DFT results

## InGaZnO$_4$ in a low-density amorphous state at 4.75 g/cm³, O atom (bonded to 1 In and 2 Ga; 3.03 Å from the defect) at an O vacancy holding one H (charge -1; as H on metal; the missing O was bonded to 1 In and 2 Ga; nearest metals Ga at 1.6 Å, Ga at 1.8 Å, In at 2.3 Å, Zn at 3.2 Å and Zn at 3.2 Å)
r²SCAN results
remark: such values missed their lab check; a learned potential made the glass; metals trap two of the electrons, and in HSE06 such forms are almost never as stable as charge +1
¹⁷O quadrupolar coupling constant C_Q: 3.64 MHz
η (EFG): 0.17